Simulation summary

Formula  Symmetry  Functional  Result
magnesium cobalt silicide (Mg<sub>3</sub>Co<sub>3</sub>Si<sub>8</sub>)  F-43m  r²SCAN  Co 3d orbital occupancy per atom 8.1; barycentre of the filled part of the Co 3d band referenced to the Fermi energy -1.96 eV; Si 3p orbital occupancy per atom 3.0; barycentre of the filled part of the Si 3p band referenced to the Fermi energy -3.96 eV
Sc4NiGe3  Pmm2  r²SCAN  Sc 3d orbital occupancy per atom 1.9; barycentre of the filled part of the Sc 3d band referenced to the Fermi energy -1.75 eV; Ni 3d orbital occupancy per atom 8.9; barycentre of the filled part of the Ni 3d band referenced to the Fermi energy -1.91 eV; Ge 4s orbital occupancy per atom 1.4; barycentre of the filled part of the Ge 4s band referenced to the Fermi energy -8.91 eV
intermetallic BaYPd<sub>2</sub>Al<sub>4</sub>  Amm2  r²SCAN  Ba 5p orbital occupancy per atom 5.9; barycentre of the filled part of the Ba 5p band referenced to the Fermi energy -13.47 eV; Y 4d orbital occupancy per atom 1.9; barycentre of the filled part of the Y 4d band referenced to the Fermi energy -1.92 eV; Pd 4d orbital occupancy per atom 9.3; barycentre of the filled part of the Pd 4d band referenced to the Fermi energy -3.96 eV
calcium gold zinc nitride (Ca<sub>2</sub>AuZnN)  P2<sub>1</sub>/m  r²SCAN  Au 5d orbital occupancy per atom 9.8; barycentre of the filled part of the Au 5d band referenced to the Fermi energy -4.67 eV; Zn 3d orbital occupancy per atom 10; barycentre of the filled part of the Zn 3d band referenced to the Fermi energy -7.47 eV; N 2p orbital occupancy per atom 4.9; barycentre of the filled part of the N 2p band referenced to the Fermi energy -2.46 eV